Calculated properties

Crystal  Symmetry  Method  Reflectance (450 nm) [%]  Reflectance (550 nm) [%]  Reflectance (633 nm) [%]  Reflectance (650 nm) [%]
AuTa2S6  C2/m  r2SCAN+rVV10  36  33  28  27
YCu3V4O12  C2/m  r2SCAN+U  22  22  21  22
YCuGa2  Cmmm  r2SCAN meta-GGA  42  43  50  52
Au8Si  I4/mmm  r2SCAN meta-GGA  51  63  77  79